Calculated properties

Sn-O bond breaking by OH⁻(aq) in SnO2 modeled as a Sn(OH)3-OSn(OH)3 cluster (3 further explicit waters, etchant at 1 mol/L, hydrolysis) was studied in r2SCAN-D4/SMD//B3LYP-D4 (remark: this method missed its lab check; the change with temperature is unreliable; the metal has fewer neighbors than in many solids, so may react far more easily than its film; the metal may hold too few waters; ωB97M-V's barriers on metals are below measured ones; forms with a further bridge, which can be much lower, were left out), where its log10 of the per-bond transition state theory rate in s⁻¹ at 80 °C in 1 M etchant equals 6.6.